At the LAK with a full core hole on r2SCAN geometries level, an O atom (neighbours Ga at 1.87 Å (which has 4 O), Zn at 1.95 Å (4 O), Zn at 2.01 Å (5 O), Zn at 2.43 Å (5 O)) in a-InGaZnO4 model prepared by cooling at 270 K/ps (defect-free, quenched sample 6, 1 eV broadening, energy scale calibrated to ZnO's measured peak) (remark: such values missed their lab check; a learned potential made the glass) shows an O K-edge absorption threshold (taken at a cross-section of 0.25 Mb) of 532.15 eV, a spectral centroid Ec of the oxygen K-edge absorption in the range 528 to 548 eV of 538.35 eV, a photon energy of the 1st of 2 absorption maxima at the oxygen K edge of 534.8 eV and an O K-edge absorption peak energy (2nd of 2 peaks) of 541.4 eV.